Simulation summary

PBEsol run on α-cristobalite SiO2(101) with 4.9 single silanols per nm², band of the O-H stretch of weakly hydrogen-bonded OH bonded to Hf and Si (one mode per cell) at the reacting site after the step O-HfBr3* + H2S → O-HfBr2(SH)* + HBr (earlier: HfBr4 binds at O-H and loses Br as HBr), 1.6 nm² cell (remark: not checked against measurements; the product may have lower forms) finished: IR intensity per cell with the field normal to the surface = 1.1 km/mol